When an In atom (bonded to 5 O; 2.62 Å from the defect) at an O vacancy holding two H (charge 0; as two H on metals; the missing O was bonded to 2 Ga and 1 Zn; nearest metals Ga at 1.9 Å, Zn at 2.1 Å, Ga at 2.2 Å, In at 3.4 Å and Ga at 3.7 Å) in low-density a-InGaZnO$_{4}$ model with ρ = 5.24 g·cm⁻³ is calculated with r2SCAN (remark: not checked against measurements; a learned potential made the glass; with the core hole its sign may differ), the initial-state In 1s binding-energy shift (relative to its element's mean in the defect-free film) is 0.38 eV and the initial-state In 1s binding-energy shift (relative to the same atom without the defect) is 0.04 eV.